PbSnZnSe3 [P3m1]
functional: DFT (LDA)
remark: doubtful
density of states within about 0.2 eV of the Fermi energy: 0.047 states/eV per atom

GaSbAs2 [P-4m2], on the lattice of GaAlAs2
functional: RPBE
density of states within about 0.2 eV of the Fermi energy: 0.527 states/eV per atom
average vF: 6.191 10⁵ m/s

WVS4, sheet
functional: DFT-r2SCAN
density of states within about 0.2 eV of the Fermi energy: 0.450 states/eV per atom

ordered Zr₀.₂Ti₀.₈N [C2/m], uniaxial strain ∥ [010]: -3%
functional: DFT (LDA)
density of states within about 0.2 eV of the Fermi energy: 0.386 states/eV per atom

1T-platinum ditelluride
functional: DFT (LDA)
density of states within about 0.2 eV of the Fermi energy: 0.421 states/eV per atom
average vF: 5.947 10⁵ m/s

Fe₃Mn [Cmmm]
functional: DFT-PBE
remark: doubtful
density of states within about 0.2 eV of the Fermi energy: 1.774 states/eV per atom
average vF: 2.751 10⁵ m/s

Heusler InAu₂Lu
functional: DFT-PBE
density of states within about 0.2 eV of the Fermi energy: 0.419 states/eV per atom
average vF: 9.008 10⁵ m/s
direction-averaged Drude plasma frequency: 6.656 eV
orientationally averaged ρλ figure of merit: 10.80 10⁻¹⁶ Ω m²

Ru2Ir [Immm]
functional: DFT-PBE
density of states within about 0.2 eV of the Fermi energy: 1.006 states/eV per atom
average vF: 5.633 10⁵ m/s
direction-averaged Drude plasma frequency: 9.146 eV
orientationally averaged ρλ figure of merit: 4.266 10⁻¹⁶ Ω m²

MoReSe3S, sheet, +2.4% uniaxial strain along a shortest lattice vector, other dimensions held
functional: DFT-PBEsol
density of states within about 0.2 eV of the Fermi energy: 0.549 states/eV per atom
energy difference ΔE with respect to the unstrained lattice: 5.124 meV atom⁻¹
σ2D (uniaxial, tensile positive): 1.995 N/m

L12 TiAl3 [Pm-3m]
functional: DFT (LDA)
density of states within about 0.2 eV of the Fermi energy: 0.549 states/eV per atom
average vF: 5.412 10⁵ m/s
structural energy difference relative to the C2/m form: -242.7 meV atom⁻¹

Al2Ga3N3As2 [R3m]
functional: rev-vdW-DF2
density of states within about 0.2 eV of the Fermi energy: 0.195 states/eV per atom

SnNi₂Sc₂ [P4/mbm], uniaxial strain ∥ [001]: +1.5%
functional: LAK
density of states within about 0.2 eV of the Fermi energy: 0.647 states/eV per atom

SnGe [P63mc], +2.4% uniaxial strain along [0001], other dimensions held
functional: DFT-r2SCAN
density of states within about 0.2 eV of the Fermi energy: 0.023 states/eV per atom
energy difference ΔE with respect to the unstrained lattice: 6.200 meV atom⁻¹
uniaxial stress (tension positive): 2.834 GPa

Sn₂Zn₃Cu [Pmm2], +0.5% biaxial strain parallel to (100)
functional: DFT (LDA)
density of states within about 0.2 eV of the Fermi energy: 0.294 states/eV per atom
direction-averaged in-plane stress σip (positive for tension): 0.859 GPa

rock-salt TiN [Fm-3m], +1.5% uniaxial strain along [001]
functional: revPBE
density of states within about 0.2 eV of the Fermi energy: 0.412 states/eV per atom
average vF: 7.171 10⁵ m/s

zirconium diselenide [P-3m1], lattice fixed to that of PtSe₂
functional: DFT (LDA)
density of states within about 0.2 eV of the Fermi energy: 0.211 states/eV per atom
average vF: 4.191 10⁵ m/s